Calculated properties

| Formula | Space group | Case | Method | Surface energy σ [J/m2] |
|---|---|---|---|---|
| Ag3BiTe4 | C2/m | (11-1) surface | r2SCAN+rVV10 | 0.48 |
| Mg2Cd3TeS4 | I-4m2 | (100) face | r2SCAN | 0.46 |